DFT results

Compound, Space group, Method, Result
Sc3SeS2, Immm, DFT (r2SCAN), calculated density 4.14 g/cm^3; energy above the convex hull of competing phases 53 meV/atom; DOS at the Fermi level 0.52 per eV per atom
In2HfO5, Pnma, DFT (r2SCAN), calculated density 7.91 g/cm^3; energy above the convex hull of competing phases 109 meV/atom; cohesive energy of the solid 5.64 eV/atom